DFT results

[HSE06 (partly with r2SCAN force constants) + T-matrix] carbon (Fd-3m), point defect Zn(C), charge state -2 (remark: not checked against measurements; from a small supercell, whose images affect the defect strongly): lowest resonant phonon-scattering frequency (sharp or broad, from the scattering phase shifts) = 8.1 THz
[r2SCAN + T-matrix] monoclinic hafnium oxide (P21/c), point defect Ca(Hf), charge state -2 (remark: not checked against measurements; the defect's scattering is probably a little low; a charged defect's resonance can depend on the cell's size; the host's anharmonic force constants fit less well than usual): lowest resonant phonon-scattering frequency (sharp or broad, from the scattering phase shifts) = 4.5 THz